Simulation summary

- CoSi (P213), free-standing 1.75 nm thick (100) film, 32 atomic layers, both faces Co/Si-terminated and cut 0.87 Å above the next Co/Si layer, with 5.2 H atoms/nm² adsorbed in an ordered layer on the top face: PBEsol on rescaled r2SCAN geometries (remark: functionals differ widely on its moments) maximum atomic magnetic moment 0.52 μ_B, lowest site magnetic moment (largest moment taken as positive) -0.04 μ_B, sum of local magnetic moments per 33-atom cell 0.47 μ_B
- In2SeTe (GaSe structure) bilayer, AbbA CbbC, layers ordered Te-In-In-Se then Se-In-In-Te going up, sites labeled bottom to top, uppercase for anions and lowercase for cations: rev-vdW-DF2 (remark: not checked against measurements) calculated E_gap 0.69 eV